Crystal	Symmetry	System	lab value	Theory	Remark	Result
Ti2HfCN2	I4/mmm, #139	titanium-site vanadium, 1 of 10 replaced	-	PW91	-	average DOS within approximately ±0.4 eV of the Fermi level 0.367 states/eV per atom; spin polarization near EF 2.57 %; net spin magnetisation per cell 1.028 Bohr magnetons; largest local magnetic moment (spin contribution) 1.110 Bohr magnetons
zinc-blende GaSb	F-43m	(110) surface, 10.8 Å film	ionisation energy = 4.76 eV (single crystal, (110) face, photoelectric threshold)	PW91	-	valence band maximum below the vacuum level 4.51 eV
GeSi2N4	Pm, #6	In_Ge (site 1 of 2), 1 of 4 replaced	-	PBE	-	lattice parameter a 7.808 Å; cell parameter along the b axis 3.015 Å; c 7.934 Å; mean distance between the dopant and its 4 nearest neighbours 2.033 Å; per-atom volume change ΔV/V0 3.551 %
ordered InAs0.5Sb0.5	R3m, #160	neutral As_Sb (site 2 of 2), 32-atom supercell, referenced to the pure elements	-	PBE	doubtful: it includes the strain energy of another functional's geometry	defect formation energy -0.41 eV
AgCrSe2	R3m	(11-20) surface, 3.8 Å film	-	PBE	-	largest local magnetic moment (spin contribution) 2.840 Bohr magnetons
NbTi	Cmmm, #65	(100) facet, 9.7 Å thin film	-	r2SCAN	-	average DOS within approximately ±0.2 eV of the Fermi level 1.307 states/eV per atom
YAl3O6	R3	neutral Y vacancy, 40-atom cell	-	PBEsol	-	net spin magnetisation per cell 3 Bohr magnetons; largest local magnetic moment (spin contribution) 0.288 Bohr magnetons
CuSe	Pmmn, #59	2D sheet, 3 layers thick	-	LDA	-	cleavage energy 0.29 J m-2
LiGaTe2	-	(11-20) thin film, film thickness ~11 Å, plane indexed on the ordered lattice	-	HSEsol	-	calculated VBM–CBM gap 1.35 eV
TiMo2	P2_1/m, #11	(010) facet, 11.0 Å thin film	-	EAM (force field)	-	surface formation energy 1.89 J m-2
TiVP2S6	C2, #5	-	-	PBE+D3(BJ)	doubtful	average DOS within approximately ±0.2 eV of the Fermi level 0.286 states/eV per atom; spin polarization near EF -98.62 %; largest local magnetic moment (spin contribution) 1.874 Bohr magnetons
Cs2SnI6 double perovskite	-	Bi_Sn, 1 of 4 replaced	-	PBEsol	-	lattice parameter a 11.57 Å; mean distance between the dopant and its 6 nearest neighbours 3.052 Å; per-atom volume change ΔV/V0 0.576 %
ZrSnS2Se2	-	2D sheet	-	r2SCAN	-	valence band maximum below the vacuum level 6.53 eV
Ga3AlAs2Sb2	P3m1	(11-20) surface, 6.3 Å film	-	PBE+D3	-	calculated VBM–CBM gap 0.54 eV
Ti2PtNiSi2	Pmn2_1, #31	-	-	SCAN	-	average DOS within approximately ±0.4 eV of the Fermi level 0.406 states/eV per atom
Li2VAlO4	Pmmn	(100) surface, 10.1 Å film	-	r2SCAN+D3(BJ)	-	magnetization M 0.25 Bohr magnetons per atom